DFT results

* NbPtNi2Al4 (space group R3m): r2SCAN meta-GGA density of states within about 0.2 eV of the Fermi level 0.423 states/eV per atom
* Rh5Pd4 (space group I4/mmm): DFT (PBEsol) density of states within about 0.2 eV of the Fermi level 1.967 states/eV per atom
* Sn2Si2CGe3 (space group Cmm2): HSE12s density of states within about 0.2 eV of the Fermi level 0.068 states/eV per atom
* Sc4Ir3 (space group R-3m), [11-20] axis strained uniaxially by -0.5%: vdW-DF2 density of states within about 0.2 eV of the Fermi level 0.554 states/eV per atom
* Zr3Ta2AlC2 (space group P3m1): TASK density of states within about 0.2 eV of the Fermi level 0.553 states/eV per atom
* Nb2SiSe2 (space group R-3m): vdW-DF2 density of states within about 0.2 eV of the Fermi level 0.461 states/eV per atom
* Zr3Fe2Au (space group P4/mmm): r2SCAN meta-GGA density of states within about 0.2 eV of the Fermi level 0.669 states/eV per atom
* ScTaMo4 (space group C2/m): DFT (PBEsol) density of states within about 0.2 eV of the Fermi level 0.732 states/eV per atom
* Hf3Co2Ag3 (space group P-62m): AM05 density of states within about 0.2 eV of the Fermi level 0.636 states/eV per atom
* Ti2WC2 (space group P4/mbm): vdW-DF2 density of states within about 0.2 eV of the Fermi level 0.293 states/eV per atom
* Pt5CdSi (space group P4/mmm): r2SCAN meta-GGA density of states within about 0.2 eV of the Fermi level 0.574 states/eV per atom, shear modulus (Hill average) 65.41 GPa, Young's modulus (Hill average) 178.0 GPa, elastic constant C11 284.9 GPa, elastic constant C12 207.3 GPa, elastic constant C13 163.7 GPa
* Au2Pb3 (space group P63/mmc), biaxially strained by -0.5% in the (0001) plane: HSE06 hybrid DFT density of states within about 0.2 eV of the Fermi level 0.433 states/eV per atom, energy relative to the unstrained cell 0.166 meV/atom, mean in-plane stress, positive in tension -0.276 GPa
* cobalt monoboride (CoB) (space group P-6m2), constrained to the RuB lattice: r2SCAN meta-GGA density of states within about 0.2 eV of the Fermi level 0.491 states/eV per atom, mean Fermi velocity 4.618 10⁵ m/s, spin polarisation near the Fermi level -18.87 %, largest spin moment on one atom 1.198 μB
* Ti3Ni2Cu (space group P-3m1): r2SCAN meta-GGA density of states within about 0.2 eV of the Fermi level 1.179 states/eV per atom
* CsCl-type rhodium aluminide, biaxially strained by +1% in the (110) plane: AM05 density of states within about 0.2 eV of the Fermi level 0.316 states/eV per atom, mean Fermi velocity 5.181 10⁵ m/s
* PtMo2Se2Te4 (space group P-6m2), biaxially strained by -2% in the (0001) plane: r2SCAN meta-GGA density of states within about 0.2 eV of the Fermi level 0.359 states/eV per atom